First-principles data

| Crystal | System | Functional | Remark | Result |
|---|---|---|---|---|
| clean Ru(0001) surface | surface Ru atom (bonded to 9 Ru, and to N of the adsorbate; 0.1 Å above the adsorbate-free surface's top heavy atom; one of 3 alike) beside intact adsorbed NH, adsorption density 0.99 nm⁻² | PBEsol ΔSCF on r2SCAN+rVV10 geometries | - | core-level Ru 3d5/2 binding energy (from the Fermi level, calibrated to one measured line) 279.91 eV; core-level Ru 3d5/2 binding-energy shift (relative to the substrate's own line) -0.09 eV |
| clean RuAl(110) slab | surface Ru atom (bonded to H, 6 Al and 4 Ru; level with the adsorbate-free surface's top heavy atom; one of 2 alike) beside intact adsorbed Al(NMe2)3, adsorption density 1.00 nm⁻² | PBEsol ΔSCF on r2SCAN+rVV10 geometries | its lab check passed, but had no case like this; its calibration, in a metal, may not carry over | core-level Ru 3d5/2 binding energy (from the Fermi level, calibrated to one measured line) 278.62 eV |